| Compound | Symmetry | System | Theory | Remark | Result |
|---|---|---|---|---|---|
| Pb7Bi2 | No. 162 | -2.4% biaxial strain in the (0001) plane | r²SCAN | doubtful: the k-mesh, or the interpolation on it, may be too coarse | a 6.057 angstrom; c lattice constant 8.673 angstrom; mean distance to the closest neighbouring atom 3.493 angstrom; distance from lead to the closest atom in its first coordination shell 3.491 angstrom; longest center-to-vertex distance in the Pb coordination polyhedron 3.539 angstrom |
| PtIn2 | No. 140 | on the lattice of RhIn2 | DFT-LDA | - | D(E) averaged from about 0.4 eV below to about 0.4 eV above E_F 0.447 states/eV per atom |
| Ni3CuAl2 | No. 156 | +2.4% biaxial strain in the (11-20) plane, other dimensions held | r²SCAN | doubtful | E_strain 15.74 meV atom⁻¹ |
| mu-Nb7Co6 | - | - | mTASK | - | D(E) averaged from about 0.4 eV below to about 0.4 eV above E_F 0.947 states/eV per atom |
| ZrNiSi3 | No. 10 | - | AM05 | - | D(E) averaged from about 0.2 eV below to about 0.2 eV above E_F 0.198 states/eV per atom |
| HfSn4Se7Te3 | P3m1 | - | rev-vdW-DF2 | - | heat of formation -0.44 eV atom⁻¹ |
| GaSb3S3Te3 | No. 6 | -0.5% uniaxial strain along [010] | GGA-PBEsol | - | calculated E_g 0.00 eV |
| Ba2Ag4CuGe3 | No. 115 | +1.5% biaxial strain in the (001) plane | mBEEF | - | reflectance R at λ = 589 nm 55.35 %; real part of the complex refractive index at 589 nm 2.268; k (589 nm) 3.105; real part of the complex refractive index at 193 nm 1.157; k (193 nm) 1.738 |
| Ag2MgC2O6 | No. 148 | - | rSCAN | - | average electron effective mass 0.59 m0 |
| Ti5C4 | No. 87 | - | r²SCAN | - | average volume per atom 11.3 Å3/atom |
| A15 V3Co | - | -3% uniaxial strain along [001], other dimensions held | HSE | - | D(E) averaged from about 0.2 eV below to about 0.2 eV above E_F 0.347 states/eV per atom; E_strain 17.00 meV atom⁻¹; applied uniaxial stress (σ > 0 for tension) -15.57 GPa |
| MgNiSn2O6 | No. 146 | spins ferromagnetic | r²SCAN50 | - | average volume per atom 10.8 Å3/atom |